DFT results

amorphous Al2O3 on amorphous InGaZnO4, Zn atom (bonded to 5 O at 1.94 to 2.29 Å; 3.4 Å from the defect's centre; 0.5 Å into the amorphous InGaZnO4 from the interface) at C on O's site with added H (charge +5; 2.7 Å into the amorphous InGaZnO4 from the interface) in a stack | r2SCAN ΔSCF on HSE06 geometries (remark: atoms' shifts narrowly missed their lab check; one small model of the interface; includes a wider rearrangement of the stack; atoms move off their sites) | defect-induced shift in the Zn 2p binding energy of the same atom: 2.00 eV
amorphous indium gallium zinc oxide with an atomic ratio of In:Ga:Zn = 2:1:2, Zn atom (with a share of the trapped electrons; neighbours O at 1.91, 2.03, 2.18 and 2.34 Å; nearest metal Zn at 2.44 Å; 2.59 Å from the defect) at interstitial H (charge -1; as a hydroxyl; nearest metals Zn at 2.6 Å, In at 2.6 Å, In at 2.9 Å, In at 2.9 Å and In at 3.0 Å) | r2SCAN ΔSCF (remark: not checked against measurements; a learned potential made the glass; it may ionize in a larger cell; metals trap two of the electrons, and in HSE06 such forms are almost never as stable as charge +1; without the cell's charged background, about 0.2 eV higher per unit of positive charge) | Zn 2p core-level binding energy shift relative to the Zn average in the defect-free film: -0.64 eV
amorphous ternary oxide containing gallium and zinc in a mole ratio of 5 to 1, Zn atom (with a share of the trapped electrons; neighbours O at 1.93, 2.03 and 2.07 Å; nearest metal Ga at 2.48 Å; 1.55 Å from the defect) at an O vacancy holding one H (charge -1; as H on metal; the missing O was bonded to 2 Ga and 2 Zn; nearest metals Zn at 1.6 Å, Ga at 1.8 Å, Ga at 2.1 Å, Zn at 2.2 Å and Ga at 3.2 Å) | r2SCAN ΔSCF (remark: not checked against measurements; a learned potential made the glass; metals trap two of the electrons; without the cell's charged background, about 0.2 eV higher per unit of positive charge) | Zn 2p core-level binding energy shift relative to the Zn average in the defect-free film: -0.47 eV
amorphous ternary oxide containing gallium and zinc in a mole ratio of 1 to 1, Zn atom (neighbours O at 1.96, 1.97, 2.04 and 2.05 Å; nearest metal Zn at 2.65 Å; 3.93 Å from the defect) at an O vacancy (charge +2; the missing O was bonded to 2 Ga and 1 Zn; nearest metals Ga at 3.0 Å, Zn at 3.0 Å, Ga at 3.0 Å, Ga at 3.0 Å and Ga at 3.7 Å) | r2SCAN ΔSCF (remark: not checked against measurements; a learned potential made the glass; includes a lasting rearrangement of the glass; without the cell's charged background, about 0.2 eV higher per unit of positive charge) | Zn 2p core-level binding energy shift relative to the Zn average in the defect-free film: 0.15 eV
amorphous ternary oxide containing gallium and zinc in a mole ratio of 1 to 5, Zn atom (neighbours O at 1.94, 1.95 and 2.01 Å; H at 1.61 Å; nearest metal Zn at 2.93 Å; 1.61 Å from the defect) at interstitial H (charge -1; as H on metal; nearest metals Zn at 1.6 Å, Ga at 1.7 Å, Ga at 3.1 Å, Zn at 3.2 Å and Zn at 3.4 Å) | r2SCAN ΔSCF (remark: not checked against measurements; a learned potential made the glass; usually not the lowest form at this charge; without the cell's charged background, about 0.2 eV higher per unit of positive charge) | Zn 2p core-level binding energy shift relative to the Zn average in the defect-free film: 0.04 eV
HfO2 on In3GaZn2O8 (both amorphous), Zn atom (bonded to 4 O at 1.89 to 1.99 Å; 2.2 Å from the defect's centre; 5.0 Å into the amorphous In3GaZn2O8 from the interface) at interstitial H (charge +1; 3.2 Å into the amorphous In3GaZn2O8 from the interface) in a stack | PBEsol ΔSCF on HSE06 geometries (remark: atoms' shifts narrowly missed their lab check; one small model of the interface) | defect-induced shift in the Zn 2p binding energy of the same atom: 0.47 eV | contribution of initial-state effects to the zinc 2p XPS shift compared with the same atom without the defect: 0.45 eV | core-hole screening contribution to the Zn 2p shift with respect to the same atom in the absence of the defect: 0.02 eV
amorphous indium gallium zinc oxide with an atomic ratio of In:Ga:Zn = 1:2:1, Zn atom (neighbours O at 1.92, 1.93 and 1.95 Å; H at 1.71 Å; nearest metal Ga at 3.12 Å; 1.71 Å from the defect) at an O vacancy holding one H (charge +1; as H on metal; the missing O was bonded to 2 In, 1 Ga and 1 Zn; nearest metals Zn at 2.0 Å, In at 2.2 Å, In at 2.3 Å, Ga at 2.5 Å and In at 3.3 Å) | HSE06 ΔSCF on r2SCAN geometries (remark: not checked against measurements; a learned potential made the glass; without the cell's charged background, about 0.2 eV higher per unit of positive charge) | Zn 2p core-level binding energy shift relative to the Zn average in the defect-free film: 0.08 eV
InGaZnO4 (amorphous), Zn atom (neighbours O at 1.94 and 2.01 Å; H at 1.61 Å; nearest metal Ga at 2.76 Å; 1.61 Å from the defect) at an O vacancy with one H 2.2 Å away (charge -1; as H on metal; the missing O was bonded to 1 Ga and 2 Zn; the metals nearest to the vacant site are Zn at 1.6 Å, Ga at 1.7 Å, Zn at 1.7 Å, Zn at 2.7 Å and Zn at 3.3 Å) | LAK ΔSCF on r2SCAN geometries (remark: not checked against measurements; a learned potential made the glass; it may ionize in a larger cell; metals trap two of the electrons, and in HSE06 such forms are almost never as stable as charge +1; without the cell's charged background, about 0.2 eV higher per unit of positive charge) | Zn 2p core-level binding energy shift relative to the Zn average in the defect-free film: -0.10 eV